Calculated properties

## a-SiOCN (11 at.% H, Si<sub>40</sub>O<sub>40</sub>N<sub>18</sub>C<sub>10</sub>H<sub>14</sub> supercell), reaction Si-O + CH3OH → Si-OCH3 + H-O of one molecule with one Si-O bond, at one 1.68 Å bond picked for a low product, with the attacked Si bonded to 2 O, 1 N and 1 C, and the leaving O to 2 Si at an angle of 153° to the bond
r²SCAN on r²SCAN+rVV10 geometries results
remark: barely checked against measurements; the glass is a bond-switching model; probably about 0.2 eV too low, to judge by coupled cluster on molecules
energy of the activated complex relative to the free gas and the bare glass: 1.06 eV
E<sub>TS</sub> − E(lowest state of the molecule beside the bond): 1.46 eV

## α-cristobalite SiO2(101) with 4.9 single silanols per nm², reaction Ga-O-H* + Ti(OMe)4 → Ga-O-Ti(OMe)3* + MeOH (next cycle's ligand exchange; following O-H* + GaMe3 → O-GaMe2* + CH4 and then O-GaMe2* + H2O → O-GaMe(OH)* + CH4 and then O-GaMe(OH)* + H2O → O-Ga(OH)2* + CH4; the grafted Ga is bonded to one O and one OH of the surface), 1.63 nm² cell
r²SCAN+rVV10 results
remark: this method missed its lab check on barriers; the reference surface relaxed to a lower form; the starting fragment isn't quite the equation's
relative energy of the TS (separated reactants = 0): -1.21 eV
backward activation energy from the adsorbed product complex: 0.17 eV

## non-crystalline GeSe<sub>2</sub>, reaction Ge-Se + HBr → Ge-Br + H-Se of one molecule with one Ge-Se bond, lowest found in a search over such bonds
rev-vdW-DF2 on r²SCAN+rVV10 geometries results
remark: barely checked against measurements; a learned potential made the glass; probably about 0.2 eV too low, to judge by coupled cluster on molecules
energy of the activated complex relative to the free gas and the bare glass: 0.01 eV

## BPSG with an atomic ratio B:P:Si = 3:2:14 (modeled as Si<sub>28</sub>B<sub>6</sub>P<sub>4</sub>O<sub>75</sub>), reaction P=O + HCl → P(Cl)-OH of one molecule with one P=O bond, at one 1.45 Å bond picked for a low transition state, with the attacked P bonded to 4 O, and the double bond's O to 1 P
r²SCAN on r²SCAN+rVV10 geometries results
remark: barely checked against measurements; the glass is a bond-switching model; probably about 0.2 eV too low, to judge by coupled cluster on molecules; the highest of 2 saddles
energy of the activated complex relative to the free gas and the bare glass: 0.79 eV
E<sub>TS</sub> − E(lowest state of the molecule beside the bond): 1.03 eV

## amorphous CaMgSi2O6, reaction Ca-O + HF → Ca-F + H-O of one molecule with one Ca-O bond, at one 2.36 Å bond picked as typical, with the attacked Ca bonded to 6 O, and the leaving O to 1 Si, 1 Mg and 1 Ca at angles of 104° and 129° to the bond
PBE0-D3(BJ) on r²SCAN+rVV10 geometries results
remark: barely checked against measurements; a learned potential made the glass; other bonds change too; probably about 0.2 eV too low, to judge by coupled cluster on molecules; the search is unsure in glasses with a metal; the attacked bond doesn't fully break
energy of the activated complex relative to the free gas and the bare glass: 0.29 eV
E<sub>TS</sub> − E(lowest state of the molecule beside the bond): 0.82 eV

## amorphous Hf2Si2O5N2, reaction Hf-O + NH3 → Hf-NH2 + H-O of one molecule with one Hf-O bond, at one 1.96 Å bond picked for a low product, with the attacked Hf bonded to 6 O, and the leaving O to 2 Hf at an angle of 147° to the bond
r²SCAN+rVV10 results
remark: barely checked against measurements; a learned potential made the glass; other bonds change too; probably about 0.2 eV too low, to judge by coupled cluster on molecules; the search is unsure in glasses with a metal; the attacked bond doesn't fully break
energy of the activated complex relative to the free gas and the bare glass: -0.14 eV

## non-crystalline ZnSnO<sub>3</sub>, reaction Zn-O + NH3 → Zn-NH2 + H-O of one molecule with one Zn-O bond, at one 2.01 Å bond picked for a low transition state, with the attacked Zn bonded to 4 O, and the leaving O to 2 Sn and 1 Zn at angles of 98° and 132° to the bond
rev-vdW-DF2 on r²SCAN+rVV10 geometries results
remark: barely checked against measurements; a learned potential made the glass; other bonds change too; probably about 0.2 eV too low, to judge by coupled cluster on molecules; the search is unsure in glasses with a metal; the energy may include a settling of the glass; a higher saddle may lie on the way
energy of the activated complex relative to the free gas and the bare glass: 1.11 eV

## amorphous SrTiO3, reaction Sr-O + H2 → Sr-H + H-O of one molecule with one Sr-O bond, at one 2.47 Å bond picked for a low product, with the attacked Sr bonded to 8 O, and the leaving O to 1 Ti and 2 Sr at angles of 102° and 117° to the bond
rev-vdW-DF2 on r²SCAN+rVV10 geometries results
remark: barely checked against measurements; a learned potential made the glass; other bonds change too; probably about 0.2 eV too low, to judge by coupled cluster on molecules; the search is unsure in glasses with a metal; reducing the cations instead may be far more favourable; the attacked bond doesn't fully break; a higher saddle may lie on the way
energy of the activated complex relative to the free gas and the bare glass: 0.89 eV
E<sub>TS</sub> − E(lowest state of the molecule beside the bond): 0.50 eV

## amorphous GeSe, reaction Ge-Ge + HCl → Ge-Cl + H-Ge of one molecule with one Ge-Ge bond, at one 2.6 Å bond picked for a low transition state, with the attacked Ge bonded to 3 Se and 1 Ge, and the leaving Ge to 2 Se and 1 Ge at angles of 92° and 93° to the bond
PBE0-D3(BJ) on r²SCAN+rVV10 geometries results
remark: barely checked against measurements; a learned potential made the glass; probably about 0.2 eV too low, to judge by coupled cluster on molecules; the highest of 2 saddles; the attacked bond doesn't fully break
energy of the activated complex relative to the free gas and the bare glass: 0.74 eV
E<sub>TS</sub> − E(lowest state of the molecule beside the bond): 0.79 eV

## H-terminated Si(100)-(2×1), one H per dimer atom, etch step (*Si)SiBr3 + Br(g) → *Si• + SiBr4(g) (Br• breaking the last Si-Si back bond; once the site has reacted with 2 HBr), 1.18 nm² cell
HSE06-D3(BJ)//r²SCAN+rVV10 results
remark: this method missed its lab check on barriers; a barrierless path may exist; its electronic state is in doubt; semilocal DFT tends to lower or remove radicals' barriers; the path was followed in a higher electronic state; without the halogen atom's spin-orbit coupling
transition-state energy vs. reactants at infinite separation: 0.47 eV

## non-crystalline HfSiO<sub>4</sub>, reaction Si-O + H2S → Si-SH + H-O of one molecule with one Si-O bond, at one 1.61 Å bond picked for a low transition state and for a low product, with the attacked Si bonded to 4 O, and the leaving O to 1 Si and 1 Hf at an angle of 137° to the bond
r²SCAN on r²SCAN+rVV10 geometries results
remark: barely checked against measurements; a learned potential made the glass; other bonds change too; probably about 0.2 eV too low, to judge by coupled cluster on molecules; the search is unsure in glasses with a metal; the highest of 2 saddles; the attacked bond doesn't fully break; a higher saddle may lie on the way
energy of the activated complex relative to the free gas and the bare glass: 0.48 eV

## amorphous SiO<sub>2</sub> (OH/Si = 1/6, modeled as Si<sub>36</sub>O<sub>75</sub>H<sub>6</sub>), reaction Si-O + CH3OH → Si-OCH3 + H-O of one molecule with one Si-O bond, lowest found in a search over such bonds
r²SCAN+rVV10 results
remark: barely checked against measurements; the glass is a bond-switching model; probably about 0.2 eV too low, to judge by coupled cluster on molecules
energy of the activated complex relative to the free gas and the bare glass: 0.10 eV